orthorhombic LaTiO3 [Pnma], bands: r2scan, kelvin: 600 by r²SCAN+DMFT on the frontier bands at 600 K, paramagnetic → long-lived μ_loc (DMFT, frontier bands) 1 μB